[r2SCAN] substitutional aluminum (Al_Zn) with additional hydrogen near the a-HfO2/a-InGaZn4O7 heterointerface, z = 2.3 Å into amorphous InGaZn4O7, with z = 0 at interface 1 (remark: one site in one model; shallow levels aren't counted): lowest-formation-energy charge state across the whole amorphous InGaZn4O7 band gap = 2 e
[HISS] defect complex of an oxygen vacancy and an added fluorine atom near the a-Al2O3/a-InGaZn4O7 heterointerface, z = 2.2 Å into amorphous InGaZn4O7, with z = 0 at interface 1 (remark: one site in one model; shallow levels aren't counted): lowest-formation-energy charge state across the whole amorphous InGaZn4O7 band gap = 1 e